Computed values

Compound, Case, Functional, Remark, Result
amorphous phase of In-Ga-Zn-O with 2:1:2 cation stoichiometry, "O atom (bonded to 1 In and 2 Ga; 2.62 Å from the defect) at interstitial H (charge -1; as H on metal; nearest metals Ga at 1.7 Å, Ga at 1.8 Å, In at 2.7 Å, Zn at 3.0 Å and Ga at 3.3 Å)", r2SCAN, such values missed their lab check; a learned potential made the glass; usually not the lowest form at this charge, NQCC C_Q for ¹⁷O 4.38 MHz; asymmetry parameter of the nuclear quadrupole interaction 0.53
amorphous phase of InGaZnO₄ (270 K/ps quench), "O atom (bonded to 1 In, 1 Ga and 2 Zn at 1.85 to 2.41 Å), quenched structure 8, no defects", r2SCAN, such values missed their lab check; a learned potential made the glass, NQCC C_Q for ¹⁷O -2.47 MHz; asymmetry parameter of the nuclear quadrupole interaction 0.07
amorphous phase of In-Ga-Zn-O with 10:1:1 cation stoichiometry, "O atom (bonded to 3 In and 1 Zn; 3.27 Å from the defect) at an O vacancy holding one H (charge +1; as H on metal; the missing O was bonded to 4 In; nearest metals In at 2.2 Å, In at 2.2 Å, In at 2.3 Å, In at 2.3 Å and In at 3.4 Å)", LAK on r2SCAN geometries, such values missed their lab check; a learned potential made the glass, NQCC C_Q for ¹⁷O 2.00 MHz
non-crystalline Ga-Zn oxide of metal composition Ga:Zn = 5:1, "O atom (bonded to 3 Ga at 1.83 to 1.91 Å), quenched structure 2, no defects", r2SCAN, such values missed their lab check; a learned potential made the glass, NQCC C_Q for ¹⁷O 5.78 MHz; asymmetry parameter of the nuclear quadrupole interaction 0.08
non-crystalline In-Zn oxide of metal composition In:Zn = 1:3, "O atom (bonded to 2 In and 2 Zn; 3.28 Å from the defect) at an O vacancy (charge +2; the missing O was bonded to 3 In and 1 Zn; nearest metals Zn at 1.7 Å, In at 2.6 Å, In at 2.7 Å, In at 2.8 Å and Zn at 3.2 Å)", r2SCAN, "such values missed their lab check; a learned potential made the glass; includes a lasting rearrangement of the glass; the sign means little, as η is near 1", NQCC C_Q for ¹⁷O -2.24 MHz; asymmetry parameter of the nuclear quadrupole interaction 0.98
amorphous phase of In-Ga-Zn-O with 1:3:6 cation stoichiometry, "O atom (bonded to 4 Zn; 3.12 Å from the defect) at interstitial H (charge -1; as H on metal; nearest metals Zn at 1.6 Å, Zn at 1.7 Å, Ga at 2.3 Å, Zn at 2.9 Å and Zn at 3.0 Å)", r2SCAN, such values missed their lab check; a learned potential made the glass; usually not the lowest form at this charge, NQCC C_Q for ¹⁷O 2.34 MHz; asymmetry parameter of the nuclear quadrupole interaction 0.43
amorphous In₂O₃, "O atom (bonded to 4 In at 2.08 to 2.34 Å), quenched structure 4, no defects", LAK on r2SCAN geometries, such values missed their lab check; a learned potential made the glass, NQCC C_Q for ¹⁷O 2.69 MHz
amorphous In-Ga-Zn oxide (In:Ga:Zn = 2:1:1), "O atom (bonded to 1 In, 1 Ga and 1 Zn at 1.81 to 2.13 Å), defect-free, quenched sample 6", r2SCAN, such values missed their lab check; a learned potential made the glass, NQCC C_Q for ¹⁷O 4.01 MHz; asymmetry parameter of the nuclear quadrupole interaction 0.87
amorphous phase of In-Ga-Zn-O with 4:2:3 cation stoichiometry, "O atom (bonded to 2 In and 2 Zn at 2.04 to 2.18 Å), quenched structure 5, no defects", r2SCAN with semicore states, such values missed their lab check; a learned potential made the glass, NQCC C_Q for ¹⁷O 2.48 MHz
amorphous phase of In-Ga-Zn-O with 3:1:2 cation stoichiometry, "O atom (bonded to 3 In and 1 Zn at 2.00 to 2.20 Å), quenched structure 2, no defects", LAK on r2SCAN geometries, such values missed their lab check; a learned potential made the glass, NQCC C_Q for ¹⁷O 0.55 MHz
amorphous phase of In-Ga-Zn-O with 1:1:4 cation stoichiometry, "O atom (bonded to 1 Ga and 2 Zn at 1.84 to 1.94 Å), quenched structure 4, no defects", r2SCAN with semicore states, such values missed their lab check; a learned potential made the glass, NQCC C_Q for ¹⁷O 1.76 MHz
amorphous phase of In-Ga-Zn-O with 2:3:1 cation stoichiometry, "O atom (bonded to 1 In, 1 Ga and 1 Zn; 3.28 Å from the defect) at an O vacancy holding one H (charge -1; as H on metal; the missing O was bonded to 1 In, 2 Ga and 1 Zn; nearest metals Zn at 1.5 Å, Ga at 1.8 Å, Ga at 2.1 Å, Zn at 2.6 Å and In at 3.6 Å)", HSE06 on r2SCAN geometries, "such values missed their lab check; a learned potential made the glass; metals trap two of the electrons, and in HSE06 such forms are almost never as stable as charge +1", NQCC C_Q for ¹⁷O 5.71 MHz
amorphous phase of In-Ga-Zn-O with 2:2:1 cation stoichiometry, "O atom (bonded to 1 In, 1 Ga and 1 Zn at 1.88 to 2.06 Å), quenched structure 4, no defects", r2SCAN, such values missed their lab check; a learned potential made the glass, NQCC C_Q for ¹⁷O 4.81 MHz; asymmetry parameter of the nuclear quadrupole interaction 0.55
amorphous phase of In-Ga-Zn-O with 4:1:1 cation stoichiometry, "O atom (bonded to 3 In; to 4 In without the defect; 3.24 Å from the defect) at an O vacancy holding one H (charge -1; as H on metal; the missing O was bonded to 2 In and 1 Ga; nearest metals In at 1.7 Å, In at 1.8 Å, In at 2.1 Å, In at 3.0 Å and In at 3.6 Å)", r2SCAN, "such values missed their lab check; a learned potential made the glass; it may ionize in a larger cell; metals trap two of the electrons, and in HSE06 such forms are almost never as stable as charge +1", NQCC C_Q for ¹⁷O 4.45 MHz; asymmetry parameter of the nuclear quadrupole interaction 0.21
amorphous phase of In-Ga-Zn-O with 1:4:1 cation stoichiometry, "O atom (bonded to 2 Ga and 2 Zn; 3.78 Å from the defect) at interstitial H (charge -1; as a hydroxyl; nearest metals Ga at 2.6 Å, In at 2.7 Å, In at 2.8 Å, In at 2.9 Å and Zn at 2.9 Å)", LAK on r2SCAN geometries, "such values missed their lab check; a learned potential made the glass; metals trap two of the electrons, and in HSE06 such forms are almost never as stable as charge +1; includes a lasting rearrangement of the glass", NQCC C_Q for ¹⁷O -2.32 MHz
amorphous phase of In-Ga-Zn-O with 1:3:2 cation stoichiometry, "O atom (bonded to 1 In, 1 Ga and 1 Zn; 3.66 Å from the defect) at interstitial H (charge +1; as a hydroxyl; nearest metals Ga at 2.4 Å, In at 2.7 Å, In at 2.7 Å, Ga at 3.0 Å and Zn at 3.3 Å)", r2SCAN, such values missed their lab check; a learned potential made the glass, NQCC C_Q for ¹⁷O 5.19 MHz; asymmetry parameter of the nuclear quadrupole interaction 0.62